DFT results

Crystal	Space group	Theory	Formation enthalpy [eV atom⁻¹]
ScInS2Se	P2/m	MACE-MPA-0 (machine-learned potential)	-1.0